When MgNiAs (space group Pnma) is calculated with r2SCAN+rVV10, the calculated density is 5.90 g/cc, the formation energy with respect to competing phases is 21 meV per atom, the cohesive energy (E_coh) is 3.77 eV atom⁻¹ and the total DOS at the Fermi energy is 0.45 per eV per atom.
When KXe34Cl (space group P-6m2) is calculated with rev-vdW-DF2, the calculated density is 3.70 g/cc and the formation energy with respect to competing phases is 88 meV per atom.
When Cu₃Si (space group Pmmn) is calculated with r2SCAN meta-GGA, the calculated density is 7.80 g/cc, the formation energy with respect to competing phases is 12 meV per atom, the cohesive energy (E_coh) is 4.15 eV atom⁻¹ and the total DOS at the Fermi energy is 0.24 per eV per atom.
We ran r2SCAN+rVV10 on CuAsSe (space group Pbcn) and found that its calculated density is 5.71 g/cc, its formation energy with respect to competing phases is -26 meV per atom and its cohesive energy (E_coh) is 3.45 eV atom⁻¹. As measured, it has a density of 5.5 g/cm³ (single crystal, measured density).